DFT results

At the optB88-vdW//rev-vdW-DF2 level, cyclo[CH2CH2CH2CHCH] adsorbed on Rh(111) (remark: the same calculation in rev-vdW-DF2 missed its lab check on binding energies) shows a harmonic free energy of adsorption at 10 Pa (200 °C) of -0.16 eV, a harmonic free energy of adsorption at 10 Pa (300 °C) of 0.10 eV and a harmonic free energy of adsorption at 10 Pa (400 °C) of 0.37 eV.

According to harmonic transition-state theory on RPBE//rev-vdW-DF2, Ti(NH₂)F₂(a) → TiF₂(a) + NH₂(a), TiN(100), N/Ti termination has a log10 of the forward rate constant in s⁻¹ (200 °C) of -1.2, a log10 of the forward rate constant in s⁻¹ (300 °C) of 1.3, a log10 of the forward rate constant in s⁻¹ (400 °C) of 3.0 and a log10 of the backward rate constant in s⁻¹ (300 °C, per site at unit coverages) of 8.6.

According to r2SCAN-D4//ωB97X-D3(BJ), the gas-phase EI fragmentation pathway CuF(OH) + e⁻ → Cu(OH) + F⁺ + 2e⁻ (remark: not checked against measurements; the double hybrid and the other functionals disagree) has a thermochemical threshold energy at 0 K of 21.88 eV.

At the r²SCAN level, an H atom (neighbours Zn at 1.67 Å (which has 3 O), Zn at 1.72 Å (3 O), In at 2.36 Å (5 O); nearest O at 2.71 and 2.72 Å) at an O vacancy holding one H (charge +1; as H on metal; the missing O was bonded to 1 In, 1 Ga and 2 Zn; nearest metals Zn at 1.9 Å, Zn at 1.9 Å, In at 2.3 Å, Ga at 2.9 Å and Ga at 3.6 Å) in amorphous In-Ga-Zn oxide (In:Ga:Zn = 1:1:2) (remark: such values missed their lab check, which had only other elements; a learned potential made the glass) shows a quadrupole coupling C_Q of ²H of 0.052 MHz and a field-gradient asymmetry η of 0.74.

According to ωB97X-D3(BJ), the gas-phase insertion TiBr4 + SiH2 → Ti(SiH2Br)Br3 has a Hirshfeld charge on the Ti in the product of 0.27 e and a Hirshfeld charge on the Si in the product of 0.17 e.

At the PBEsol level, sphalerite-type AlN with Mg and Ta occupying 4.17% and 2.08% of the cation sublattice, respectively (no applied stress, one SQS realization with cell contents Al₄₅Mg₂TaN₄₈) (remark: not checked against measurements) shows a lattice constant a of 4.400 Å.

At the transition-state theory on r2SCAN+rVV10 level, the reaction O-H* + HfCl4 → O-HfCl3* + HCl at a full inhibitor layer of aniline (bound by aniline → C6H6N* + H*; 1.4 per nm²) on dried amorphous SiO2, with strained, exposed Si and 1.4 free OH per nm² (1.45 nm² cell, gas at 10 Pa) (remark: not checked against measurements; one patch of a glass that a learned potential made; the slab has a lower form; with estimated vibrations) shows a log10 of the rate constant of desorption of the gaseous product in s⁻¹ (250 °C) of 10.9 and a log10 of the reaction probability per collision (250 °C) of -0.1.

According to transition-state theory on RPBE//r2SCAN+rVV10, the reaction CH3* + H* → CH4(g) (recombinative desorption) at two bonded surface atoms (Ga-CH3 and P-H) on otherwise clean In₀.₅Ga₀.₅P(110) surface (in-plane supercell area 1.36 nm²) (remark: r2SCAN+rVV10 missed its lab check on barriers; a higher saddle may lie on the way; one random arrangement of the alloy) has a log10 of the rate constant of crossing the barrier in s⁻¹ (400 °C) of 0.9, a log10 of the rate constant of crossing the barrier in s⁻¹ (550 °C) of 3.2 and a log10 of the rate constant of crossing the barrier in s⁻¹ (700 °C) of 4.7.